First-principles data

Compound; Space group; Theory; Result
BaGaPO; P3m1; r2SCAN; "rms vibrational amplitude of barium along a single axis at T = 0 K 0.042 Å; rms vibrational amplitude of gallium along a single axis at T = 0 K 0.043 Å; rms vibrational amplitude of phosphorus along a single axis at T = 0 K 0.051 Å; rms vibrational amplitude of oxygen along a single axis at T = 0 K 0.062 Å"
CsGd₂Ag₃Se₅; Cmcm; r²SCAN+rVV10; "rms vibrational amplitude of cesium along a single axis at T = 0 K 0.046 Å; rms vibrational amplitude of silver along a single axis at T = 0 K 0.049 Å; rms vibrational amplitude of gadolinium along a single axis at T = 0 K 0.037 Å; rms vibrational amplitude of selenium along a single axis at T = 0 K 0.043 Å"
Ba2WMoO8; I-4; r2SCAN; "rms vibrational amplitude of barium along a single axis at T = 0 K 0.038 Å; rms vibrational amplitude of tungsten along a single axis at T = 0 K 0.033 Å; rms vibrational amplitude of molybdenum along a single axis at T = 0 K 0.038 Å; rms vibrational amplitude of oxygen along a single axis at T = 0 K 0.065 Å"
Sr₅P₄; Cmce; r²SCAN+rVV10; "rms vibrational amplitude of strontium along a single axis at T = 0 K 0.044 Å; rms vibrational amplitude of phosphorus along a single axis at T = 0 K 0.055 Å"
spinel MgMn₂O₄; I4₁/amd; r²SCAN+U; "rms vibrational amplitude of magnesium along a single axis at T = 0 K 0.049 Å; rms vibrational amplitude of manganese along a single axis at T = 0 K 0.039 Å; rms vibrational amplitude of oxygen along a single axis at T = 0 K 0.054 Å"
RbHf₂Br₉; P2/c; r²SCAN+rVV10; "rms vibrational amplitude of rubidium along a single axis at T = 0 K 0.069 Å; rms vibrational amplitude of hafnium along a single axis at T = 0 K 0.038 Å; rms vibrational amplitude of bromine along a single axis at T = 0 K 0.054 Å"
Tb3FeGaS7; P63; r2SCAN; "rms vibrational amplitude of terbium along a single axis at T = 0 K 0.037 Å; rms vibrational amplitude of iron along a single axis at T = 0 K 0.051 Å; rms vibrational amplitude of gallium along a single axis at T = 0 K 0.042 Å; rms vibrational amplitude of sulfur along a single axis at T = 0 K 0.051 Å"
CaY₂Ge₄O₁₂; Cmme; r2SCAN; "rms vibrational amplitude of calcium along a single axis at T = 0 K 0.051 Å; rms vibrational amplitude of yttrium along a single axis at T = 0 K 0.037 Å; rms vibrational amplitude of germanium along a single axis at T = 0 K 0.035 Å; rms vibrational amplitude of oxygen along a single axis at T = 0 K 0.057 Å"
MgSiO3; Pbca; r2SCAN; "rms vibrational amplitude of magnesium along a single axis at T = 0 K 0.050 Å; rms vibrational amplitude of silicon along a single axis at T = 0 K 0.040 Å; rms vibrational amplitude of oxygen along a single axis at T = 0 K 0.053 Å"
RaPbSi₂O₆; Cmcm; r2SCAN; "rms vibrational amplitude of radium along a single axis at T = 0 K 0.033 Å; rms vibrational amplitude of lead along a single axis at T = 0 K 0.034 Å; rms vibrational amplitude of silicon along a single axis at T = 0 K 0.042 Å; rms vibrational amplitude of oxygen along a single axis at T = 0 K 0.064 Å"
Na₃La₉O₃(BO₃)₈; P-62m; r2SCAN; "rms vibrational amplitude of sodium along a single axis at T = 0 K 0.070 Å; rms vibrational amplitude of lanthanum along a single axis at T = 0 K 0.032 Å; rms vibrational amplitude of boron along a single axis at T = 0 K 0.053 Å; rms vibrational amplitude of oxygen along a single axis at T = 0 K 0.060 Å"
ZrW2O8; P213; r2SCAN; "rms vibrational amplitude of zirconium along a single axis at T = 0 K 0.035 Å; rms vibrational amplitude of tungsten along a single axis at T = 0 K 0.032 Å; rms vibrational amplitude of oxygen along a single axis at T = 0 K 0.069 Å"
K2Pd3S4; Fddd; r2SCAN; "rms vibrational amplitude of potassium along a single axis at T = 0 K 0.075 Å; rms vibrational amplitude of palladium along a single axis at T = 0 K 0.042 Å; rms vibrational amplitude of sulfur along a single axis at T = 0 K 0.055 Å"
K2Si4O9; P63/m; r2SCAN; "rms vibrational amplitude of potassium along a single axis at T = 0 K 0.060 Å; rms vibrational amplitude of silicon along a single axis at T = 0 K 0.040 Å; rms vibrational amplitude of oxygen along a single axis at T = 0 K 0.056 Å"
kappa-Ga2O3; Pna21; r2SCAN; "rms vibrational amplitude of gallium along a single axis at T = 0 K 0.036 Å; rms vibrational amplitude of oxygen along a single axis at T = 0 K 0.053 Å"
SrTeO₃; P2₁/c; r2SCAN; "rms vibrational amplitude of strontium along a single axis at T = 0 K 0.042 Å; rms vibrational amplitude of tellurium along a single axis at T = 0 K 0.036 Å; rms vibrational amplitude of oxygen along a single axis at T = 0 K 0.066 Å"
Cs₆AlSb₃; P2₁/m; r²SCAN+rVV10; "rms vibrational amplitude of cesium along a single axis at T = 0 K 0.052 Å; rms vibrational amplitude of aluminum along a single axis at T = 0 K 0.058 Å; rms vibrational amplitude of antimony along a single axis at T = 0 K 0.047 Å"
parakeldyshite (Na2ZrSi2O7); P-1; r2SCAN; "rms vibrational amplitude of sodium along a single axis at T = 0 K 0.071 Å; rms vibrational amplitude of zirconium along a single axis at T = 0 K 0.033 Å; rms vibrational amplitude of silicon along a single axis at T = 0 K 0.041 Å; rms vibrational amplitude of oxygen along a single axis at T = 0 K 0.059 Å"
MoBr₃; P6₃/mcm; r²SCAN+U+rVV10; "rms vibrational amplitude of molybdenum along a single axis at T = 0 K 0.042 Å; rms vibrational amplitude of bromine along a single axis at T = 0 K 0.051 Å"
ScIn₃S₆; R3; r2SCAN; "rms vibrational amplitude of scandium along a single axis at T = 0 K 0.049 Å; rms vibrational amplitude of indium along a single axis at T = 0 K 0.041 Å; rms vibrational amplitude of sulfur along a single axis at T = 0 K 0.052 Å"
Ba₃Mg₂Cu₂Sb₄; P-3m1; r²SCAN+rVV10; "rms vibrational amplitude of barium along a single axis at T = 0 K 0.040 Å; rms vibrational amplitude of magnesium along a single axis at T = 0 K 0.060 Å; rms vibrational amplitude of copper along a single axis at T = 0 K 0.051 Å; rms vibrational amplitude of antimony along a single axis at T = 0 K 0.039 Å"
CuSiAsS; R3m; r2SCAN; "rms vibrational amplitude of copper along a single axis at T = 0 K 0.051 Å; rms vibrational amplitude of silicon along a single axis at T = 0 K 0.048 Å; rms vibrational amplitude of arsenic along a single axis at T = 0 K 0.039 Å; rms vibrational amplitude of sulfur along a single axis at T = 0 K 0.049 Å"
Gd3CuGeS7; P63; r2SCAN; "rms vibrational amplitude of gadolinium along a single axis at T = 0 K 0.036 Å; rms vibrational amplitude of copper along a single axis at T = 0 K 0.049 Å; rms vibrational amplitude of germanium along a single axis at T = 0 K 0.040 Å; rms vibrational amplitude of sulfur along a single axis at T = 0 K 0.050 Å"
Cs2KCuF6; Fm-3m; r2SCAN; "rms vibrational amplitude of cesium along a single axis at T = 0 K 0.046 Å; rms vibrational amplitude of potassium along a single axis at T = 0 K 0.055 Å; rms vibrational amplitude of copper along a single axis at T = 0 K 0.040 Å; rms vibrational amplitude of fluorine along a single axis at T = 0 K 0.070 Å"